Mg1 Ru2 W1(2 2 1) surface in Fm3̄m / r2SCAN / surface energy σ: 2.86 J m⁻²
Nb2RuIr3 in Cmmm, (131) surface / RPBE / E_ads(H) from RPBE: -0.65 eV / E_ads(N) from RPBE: -1.10 eV / hydrogen adsorption energy minus nitrogen adsorption energy calculated with the RPBE functional: 0.448 eV
D8m Mo₅Si₃(1 1 1) surface / r2SCAN / surface energy σ: 2.60 J m⁻²
Cd1 Cu4 S7 Si2 in Cc / r2SCAN / shear modulus μ: 33 GPa / Young's modulus E: 88 GPa
Au3 Co2 Hf3 in P6̄2m / r2SCAN / shear modulus μ: 73 GPa / Young's modulus E: 191 GPa
Lu2 O4 Pd1 in P2₁/c / G0W0 with spin-orbit coupling / calculated band gap: 3.42 eV
Al2 Pd5 Si1(1 0 0) surface in Pbam / LDA / electron work function: 4.74 eV
Sb2 Se4 Si1 in R3m / HSE06 / calculated band gap: 0.14 eV
Ga1 La1 Te2(1 1 1) surface in Cmcm / r²SCAN+rVV10 / electron work function: 3.33 eV
YBi7Zn16V8O48 in P1 / r2SCAN / average volume per atom: 12.9 Å³ per atom
Al4 Gd1(1 1 2) surface in Imma / r2SCAN / surface energy σ: 1.24 J m⁻²
Mg1 O4 Te1 in P2₁/c / HSE06 / calculated direct band gap: 3.44 eV / calculated energy gap including spin-orbit interaction: 3.45 eV / density ρ: 5.38 g/cc / E_compound − E_competing phases: -51 meV per atom
zinc-blende ZnPo / HSE06 / calculated direct band gap: 0.47 eV / calculated energy gap including spin-orbit interaction: 0.00 eV
Co2 Cu1 Ge1 Sn1 in P6̄m2 / r²SCAN+rVV10 / density ρ: 8.69 g/cc / E_compound − E_competing phases: 167 meV per atom / cohesive energy: 4.22 eV per atom / D(E_F): 0.33 per eV per atom
L12 MgAg₃ / r2SCAN / density ρ: 8.27 g/cc / E_compound − E_competing phases: 5 meV per atom / cohesive energy: 2.70 eV per atom / D(E_F): 0.28 per eV per atom
Ga1 Mg1 Pd14 in P4/mmm / r2SCAN / net magnetic moment μ: 0.00 μ_B/atom
Al5 U1 in Cmmm / r2SCAN / density ρ: 5.62 g/cc / E_compound − E_competing phases: 73 meV per atom / cohesive energy: 4.02 eV per atom / D(E_F): 0.62 per eV per atom
Ga1 Ni1 Zn1 in Pnma / r2SCAN / average volume per atom: 12.9 Å³ per atom
Nb7P4 in C2/m, (10-1) surface / r2SCAN / surface energy σ: 2.00 J m⁻²
Mo3 N1 Zn2 in P4₁32, neutral missing zinc atom (VZn) / r²SCAN+rVV10 / change in total supercell magnetisation on introducing a vacancy: 0.00 μB
N10 Sc5 Zr4 in C2/m / the RPA on the rivals' mixture (on r²SCAN's orbitals) / E_RPA(compound) − E_RPA(competing phases): 43 meV per atom
B1 Gd1 Mg1 Ni3 in P6/mmm / r²SCAN+rVV10 / density ρ: 7.51 g/cc / E_compound − E_competing phases: 13 meV per atom / cohesive energy: 4.90 eV per atom / D(E_F): 0.41 per eV per atom
Cd1 K2 Te2 in Ibam / r²SCAN+rVV10 / shear modulus μ: 7.2 GPa / Young's modulus E: 19.1 GPa
ordered Sn₀.₈₇₅Ge₀.₁₂₅O₂ in Immm, substitutional chromium on the tin site (CrSn) / the study of a defect (r²SCAN, against HSE06's band edges) / defect formation energy at mid-gap under the most favorable growth conditions: 0.50 eV
TlTbTe2 in R-3m / r²SCAN+rVV10 / average volume per atom: 34.1 Å³ per atom
Cu5 La1 Si3 in Pnma / a learned potential, on slabs that it relaxed and DFT didn't / area-weighted surface energy of the Wulff shape (MLIP-relaxed slabs, no DFT relaxation): 1.544 J m⁻² / percentage area of the dominant form in the equilibrium habit, from slabs optimised with a machine-learned interatomic potential and not DFT: 33 % / flatness of the Wulff construction from slabs optimized with a machine-learned interatomic potential and not with DFT: 1.03 / elongation of the Wulff polyhedron based on surface slabs relaxed by a machine-learned force field instead of DFT: 1.04 / Wulff shape sphericity (MLIP-relaxed slabs, no DFT relaxation): 0.97
SmNiGa4 in Cmcm / RPBE / E_ads(N) from RPBE: 0.05 eV
Zr11Os4 in Fm-3m, (110) surface / r2SCAN / surface energy σ: 1.93 J m⁻²
SrLaMnNbO6 in Pc / HSE06 / calculated direct band gap: 3.32 eV
Sc2 Te3(0 1 3) surface in Fddd / r²SCAN+rVV10 / surface energy σ: 0.51 J m⁻²
Hg5 Te8 Tl2(1 1 4) surface in I4̄m2 / r²SCAN+rVV10 / surface energy σ: 0.36 J m⁻²
ordered MgSnAs₁.₅P₀.₅ in C2 / r²SCAN+rVV10 / density ρ: 4.21 g/cc / E_compound − E_competing phases: 2 meV per atom / cohesive energy: 3.31 eV per atom